Q: What does r2SCAN+rVV10 give for Tl2SnCl6 [Fm-3m]?
A: The phonon contribution to the Helmholtz free energy (T = 50 K) is 22 meV per atom, the phonon contribution to the Helmholtz free energy (T = 100 K) is 14 meV per atom, the phonon contribution to the Helmholtz free energy (T = 200 K) is -16 meV per atom, the phonon contribution to the Helmholtz free energy (T = 298 K) is -58 meV per atom, the phonon contribution to the Helmholtz free energy (T = 600 K) is -228 meV per atom and the phonon contribution to the Helmholtz free energy (T = 1000 K) is -513 meV per atom.

Q: What does r2SCAN give for SrYCuS3 [P2_1/m]?
A: The rms atomic displacement of strontium per Cartesian direction at 0 K is 0.044 angstrom, the rms atomic displacement of yttrium per Cartesian direction at 0 K is 0.039 angstrom, the rms atomic displacement of copper per Cartesian direction at 0 K is 0.052 angstrom and the rms atomic displacement of sulfur per Cartesian direction at 0 K is 0.051 angstrom.

Task: estimate the r2SCAN result for KGaH2 [Cmcm] (remark: without LO-TO splitting).
Answer: highest Γ-point phonon frequency 1650 cm⁻¹

Task: estimate the r2SCAN result for ZrNF [P2_1/c].
Answer: rms atomic displacement of zirconium per Cartesian direction at 0 K 0.032 angstrom, rms atomic displacement of nitrogen per Cartesian direction at 0 K 0.051 angstrom and rms atomic displacement of fluorine per Cartesian direction at 0 K 0.064 angstrom

Q: What does HSE06 + SOC give for electrons in NaLiY2F8 [Cmcm]?
A: The max. power factor/τ (T = 300 K) is 3.2 ×10¹⁰ W/(m K² s), the max. power factor/τ (T = 600 K) is 9.2 ×10¹⁰ W/(m K² s) and the max. power factor/τ (T = 900 K) is 16 ×10¹⁰ W/(m K² s).

Task: estimate the r2SCAN+U+rVV10 result for VOBr [Pmmn].
Answer: gravimetric heat capacity at constant volume (298 K) 0.426 J/g·K

Task: estimate the r2SCAN+rVV10 result for BeBr2 [Ibam].
Answer: formation energy from the elements -1.14 eV/atom
As measured, it has a formation enthalpy of -88.4 kcal/mol (298 K).

Task: estimate the r2SCAN + SOC result for LaTiAsO2 [Cmcm] (remark: The undoped crystal's own electrons and holes change the coefficient by 10 μV/K or more up to 10¹⁹ per cm³ at 300 K, up to 10²⁰ at 600 K and up to 10²⁰ at 900 K, and the second set's often at heavier doping and lower temperature too. Those values, of which some even have their sign reversed, hang on the overlap, and on giving electrons and holes the same relaxation time. r2SCAN can close a real gap. HSE06 gives these bands a gap of 0.04 eV).
Answer: relaxation-time-normalized electrical conductivity of the undoped crystal parallel to the c axis at room temperature 14 ×10¹⁸ per Ω m s, relaxation-time-normalized electrical conductivity of the undoped crystal parallel to the c axis at 600 K 22 ×10¹⁸ per Ω m s and relaxation-time-normalized electrical conductivity of the undoped crystal parallel to the c axis at 900 K 31 ×10¹⁸ per Ω m s

Task: estimate the r2SCAN + SOC result for SrAl2H2 [P-3m1] (remark: The undoped crystal's own electrons and holes change the coefficient by 10 μV/K or more up to 10²⁰ per cm³ at 300 K, up to 10²⁰ at 600 K and up to 10²⁰ at 900 K, and the second set's often at heavier doping and lower temperature too. Those values, of which some even have their sign reversed, hang on the overlap, and on giving electrons and holes the same relaxation time. r2SCAN can close a real gap. HSE06 gives these bands no gap).
Answer: intrinsic Seebeck coefficient along the a axis at room temperature -8 μV K⁻¹, intrinsic Seebeck coefficient along the a axis at 600 K -11 μV K⁻¹, intrinsic Seebeck coefficient along the a axis at 900 K -10 μV K⁻¹, thermoelectric power of the undoped crystal parallel to the c axis at room temperature -48 μV K⁻¹, thermoelectric power of the undoped crystal parallel to the c axis at 600 K -83 μV K⁻¹ and thermoelectric power of the undoped crystal parallel to the c axis at 900 K -105 μV K⁻¹

Q: What does r2SCAN give for AgGaP2S6 [C2]?
A: The refractive index with the optical electric field at polar angle 1° from the z-axis and azimuthal angle 0° from the x-axis is 2.126, the refractive index na (E ∥ a) is 2.755 and the n (E ∥ b) is 2.756.

Q: What does r2SCAN+U give for GaWMoO6 [Pc] (remark: without LO-TO splitting)?
A: The highest Γ-point phonon frequency is 821 cm⁻¹.

Q: What does r2SCAN give for α-FeP4 [P21/c]?
A: The electronic contribution to the dielectric constant is 16.3, the lattice contribution to the static dielectric constant is 3.93, the RI is 4.03, the double refraction is 0.069, the below-bandgap Fresnel reflectance is 0.363 and the electronic polarizability is 14.3 Å³ per formula unit.

Task: estimate the r2SCAN result for Ca2ZnAsN [P2_1/m] (evaluated at temperature T = 600 K).
Answer: a-axis lattice thermal conductivity 2.0 W/(m K), lattice thermal conductivity κl in the b direction 2.7 W/(m K) and lattice thermal conductivity along the c axis 1.5 W/(m K)

Q: What does r2SCAN+U give for MgCrBO4 [Pnma] (evaluated at temperature T = 300 K)?
A: The median velocity of phonons carrying heat along the worst-conducting direction is 3.6 km s⁻¹ and the median τph (heat carriers, lowest-κ direction) is 14 ps.

Q: What does r2SCAN+U give for AgFe(CO3)2 [R-3] (at 300 K)?
A: The lattice thermal conductivity is 3.4 W/(m K), the phonon thermal conductivity of the isotopically pure crystal is 3.4 W/(m K), the lattice thermal conductivity κL for 100 nm grains is 2.7 W/(m K), the thermal diffusivity of the lattice is 1.4 mm²/s, the CV per unit volume is 2.43 MJ/(m³ K) and the anharmonic phonon line width in % of frequency (heat-capacity-weighted average) is 2.4.

Q: What does r2SCAN give for Zr3Pd4Bi2Sb2 [I-42m]?
A: The longitudinal piezoelectric e constant maximised over direction is 0.03 C m⁻², the largest longitudinal piezoelectric charge coefficient is 0.3 pC/N, the maximum piezoelectric strain constant in shear is 0.8 pC/N, the absolute hydrostatic piezoelectric constant dh is 0.0 pC/N, the effective g33 along the optimum direction is 1.7 mV m/N and the maximum piezoelectric coupling k² for the thickness mode is 0.0 %.

Q: What does r2SCAN give for LiBa2ReN4 [P2_1/m]?
A: The mean onsite force constant of the lithium atoms is 79 N/m, the mean onsite force constant of the barium atoms is 95 N/m, the mean onsite force constant of the rhenium atoms is 941 N/m and the mean onsite force constant of the nitrogen atoms is 248 N/m.

Q: What does r2SCAN give for La4N2Se2S [C2/m]?
A: The rms displacement u_rms of Se along [100] at T = 298 K is 0.109 angstrom, the rms displacement u_rms of Se along [010] at T = 298 K is 0.106 angstrom, the rms thermal displacement of Se atoms parallel to c at 298 K is 0.106 angstrom, the rms displacement u_rms of S along [100] at T = 298 K is 0.094 angstrom, the rms displacement u_rms of S along [010] at T = 298 K is 0.091 angstrom and the rms thermal displacement of S atoms parallel to c at 298 K is 0.096 angstrom.

Task: estimate the r2SCAN + SOC result for HgBeTe2 [I-42d].
Answer: ni at 600 K 4.4e+14 cm⁻³ and ni at 900 K 4.7e+16 cm⁻³

Q: What does r2SCAN give for TiMnRuSb [F-43m]?
A: The highest polar LO phonon frequency is 336 cm⁻¹.

Q: What does r2SCAN+rVV10 give for H3PO4 [P2_1/c]?
A: The mean onsite force constant of the hydrogen atoms is 210 N/m, the mean onsite force constant of the phosphorus atoms is 1075 N/m and the mean onsite force constant of the oxygen atoms is 458 N/m.

Task: estimate the r2SCAN+rVV10 result for Ba2LaAlS5 [Cmc2_1] (evaluated at temperature T = 600 K).
Answer: median mean free path of heat carriers 11 nm, median group velocity of heat-carrying phonons 2.0 km s⁻¹ and median lifetime of the phonons responsible for heat conduction 5.1 ps

Q: What does r2SCAN give for Sr-åkermanite (Sr2MgSi2O7)?
A: The stiffness coefficient c11 is 162 GPa, the stiffness coefficient c12 is 72.5 GPa, the stiffness coefficient c13 is 59.2 GPa, the stiffness coefficient c33 is 151 GPa, the stiffness coefficient c44 is 43.7 GPa and the stiffness coefficient c66 is 59.1 GPa.

Task: estimate the r2SCAN result for Sr2PdSn2O8 [C2/m] (evaluated at temperature T = 600 K).
Answer: cubic anharmonic force as a percentage of the harmonic force at classical thermal displacements 21, four-phonon share of heat-carrying phonon scattering in per cent 7 and percentage of lattice thermal conductivity from wave-like tunnelling 7